According to r2SCAN meta-GGA, cubic NbN [Fm3̄m] (uniaxial tension along [111] superimposed on a constant hydrostatic pressure of 4 GPa, other stress components relaxed, stress and strain relative to the hydrostatic state) (remark: in r2SCAN the structure is unstable, or nearly so, even before it's strained) has a transverse strain (perpendicular to the load and to [1-10], at 30% tensile strain) of -8.0 %, a transverse strain (perpendicular to the load and to [1-10], at 32.5% tensile strain) of -8.3 %, a transverse strain (perpendicular to the load and to [1-10], at 35% tensile strain) of -8.5 %, a transverse strain (perpendicular to the load and to [1-10], at 37.5% tensile strain) of -8.6 %, a transverse strain (perpendicular to the load and to [1-10], at 40% tensile strain) of -8.8 % and a transverse strain (perpendicular to the load and to [1-10], at 42.5% tensile strain) of -8.9 %. According to r2SCAN meta-GGA, tetragonal SiO₂ [P4₁2₁2] (α-cristobalite structure, tension along [001] under uniaxial stress) (remark: past the first instability in r2SCAN) has a transverse strain (perpendicular to the load and to [100], at 5% tensile strain) of 0.8 %, a transverse strain (perpendicular to the load and to [100], at 7.5% tensile strain) of 1.3 %, a transverse strain (perpendicular to the load and to [100], at 10% tensile strain) of 1.8 %, a transverse strain (perpendicular to the load and to [100], at 12.5% tensile strain) of 2.4 %, a transverse strain (perpendicular to the load and to [100], at 15% tensile strain) of 2.3 % and a transverse strain (perpendicular to the load and to [100], at 15.6% tensile strain) of 2.1 %. According to r2SCAN+rVV10, rhombohedral Sb₂Te₃ [R3̄m] (tetradymite structure, [0001] tension, transverse and shear stresses relaxed) has a transverse strain (along [2-1-10], at 12.5% tensile strain) of -1.0 % and a transverse strain (along [2-1-10], at 15% tensile strain) of -1.0 %. According to r2SCAN meta-GGA, Al3Sc [Pm-3m] (L12 structure, in compression along [111], other stresses relaxed) (remark: past the first instability in r2SCAN) has a transverse strain (along [1-10], at 14% compressive strain) of 4.2 %, a transverse strain (along [1-10], at 16% compressive strain) of 5.6 %, a transverse strain (along [1-10], at 18% compressive strain) of 7.4 %, a transverse strain (along [1-10], at 19% compressive strain) of 8.2 %, a transverse strain (along [1-10], at 20% compressive strain) of 9.3 % and a transverse strain (along [1-10], at 22% compressive strain) of 13.1 %. According to r2SCAN meta-GGA, an ordered alloy with Os on 1 of 16 Ru sites in Ru [P63/mmc] (neutral Ru15Os cell of symmetry P-6m2, in tension along [0001], other stresses relaxed) has a transverse strain (perpendicular to the load and to [2-1-10], at 1% tensile strain) of -0.2 %, a transverse strain (perpendicular to the load and to [2-1-10], at 2.5% tensile strain) of -0.5 %, a transverse strain (perpendicular to the load and to [2-1-10], at 5% tensile strain) of -1.0 %, a transverse strain (perpendicular to the load and to [2-1-10], at 7.5% tensile strain) of -1.3 %, a transverse strain (perpendicular to the load and to [2-1-10], at 8.8% tensile strain) of -1.5 % and a transverse strain (perpendicular to the load and to [2-1-10], at 10% tensile strain) of -1.7 %. At the r2SCAN meta-GGA level, an ordered substitutional alloy with P occupying 1/8 of the N sites in TiN [Fm3̄m] (neutral Ti8N7P cell of symmetry Fm-3m, in tension along [100], other stresses relaxed) shows a transverse strain (perpendicular to the load and to [010], at 15% tensile strain) of -2.2 %, a transverse strain (perpendicular to the load and to [010], at 17.5% tensile strain) of -2.5 % and a transverse strain (perpendicular to the load and to [010], at 20% tensile strain) of -2.7 %. At the r2SCAN meta-GGA level, cubic ScN [Fm3̄m] (under uniaxial tension along [100], all other stress components relaxed) (remark: past the first instability in r2SCAN) shows a transverse strain (along [010], at 20% tensile strain) of -2.8 %, a transverse strain (along [010], at 22.5% tensile strain) of -3.0 % and a transverse strain (along [010], at 25% tensile strain) of -3.1 %.